crystal & space group & method & theoretical band gap [eV] \\
\hline
FePdPtCr$_2$Te$_4$ & P3m1, #156 & r2SCAN meta-GGA & 0.00 \\